First-principles data

1. HgI2 (I41/amd), sheet, 1 layer: r2SCAN+rVV10 E_vac − E_CBM 4.34 eV
2. MoSTe (Pmmn, no. 59), sheet, N = 2 layers: rev-vdW-DF2 E_vac − E_CBM 4.21 eV
3. Sr2SbBr (R-3m, no. 166), (11-20) facet, 7.1 Å thick: PBEsol E_vac − E_CBM 3.19 eV
4. FrNa2AsS4 (I-42m, no. 121), (100) facet, 10.8 Å thick: PBEsol E_vac − E_CBM 3.58 eV
5. Pb2SSe (P4/nmm), (101) surface, 12.3 Å film: HSE03 E_vac − E_CBM 3.68 eV
6. In2GaAs3 (Cmc21, no. 36), (100) facet, 12.3 Å thick: rMS-RPBEl E_vac − E_CBM 3.90 eV
7. B5P2AsSb2 (C2), (100) surface, 15.3 Å film: SG4 E_vac − E_CBM 4.41 eV
8. Cu2SiS3 (Cmc21, no. 36), (100) facet, 10.8 Å thick: HSEsol E_vac − E_CBM 3.22 eV
9. Cs2UO4 (I4/mmm), (100) surface, 10.9 Å film: HSE06 E_vac − E_CBM 1.18 eV
10. HfSSe (C2/c, no. 15), sheet, 1 monolayer: r2SCAN+D3(BJ) E_vac − E_CBM 4.97 eV
11. KAs (P212121, no. 19), (001) facet, 11.5 Å thick: r2SCAN+D3(BJ) E_vac − E_CBM 0.80 eV
12. Nb2Mo2O11 (R-3m, no. 166), sheet, 1 monolayer: r2SCAN+D3(BJ) E_vac − E_CBM 6.30 eV
13. BaMgSi (Pnma, no. 62), (010) facet, 7.1 Å thick: HISS+SOC E_vac − E_CBM 2.92 eV
14. Hf3TiS2Se6 (C2/m, no. 12), sheet, 1 monolayer: r2SCAN+D3(BJ) E_vac − E_CBM 5.38 eV
15. MnPt3O8, neutral Pt vacancy in a sheet, 36-atom cell: r2SCAN (remark: not the ground state) E_vac − E_CBM 7.55 eV
16. PoBiBr (P3m1, no. 156), sheet, 1 monolayer: HSE06+D3(BJ) (remark: doubtful) E_vac − E_CBM 3.70 eV
17. Cs2CuMnCl6 (I4/mmm, no. 139), (100) facet, 3.6 Å thick: HISS E_vac − E_CBM 4.82 eV
18. InAl4As4Sb (R3m, no. 160), (11-20) facet, 8.3 Å thick: rev-vdW-DF2 E_vac − E_CBM 4.25 eV
19. lanthanum titanium trioxide (LaTiO3) (C2/m, no. 12), (100) facet, 13.1 Å thick: HISS+SOC (remark: doubtful) E_vac − E_CBM 1.34 eV
20. VCdI4, neutral V-on-I antisite (next to 1 Cd and 2 V) in a sheet, 36-atom cell: r2SCAN (remark: doubtful: the run may have ended in a false, metastable or unconverged electronic or spin state) E_vac − E_CBM 3.87 eV
21. radium telluride (RaTe), (110) film, thickness ≈ 13 Å, Ba substituted for the outermost Ra: HSE06 E_vac − E_CBM 2.35 eV
22. MgCd2SSe2 (Cmc21), (100) surface, 12.6 Å film: r2SCAN E_vac − E_CBM 4.07 eV
23. Pb4SnS5 (I4/m, no. 87), (100) facet, 4.6 Å thick: HISS+SOC E_vac − E_CBM 4.05 eV
24. Mg3SSe2 (Cc, no. 9), (010) facet, 6.2 Å thick: HSE06 E_vac − E_CBM 2.84 eV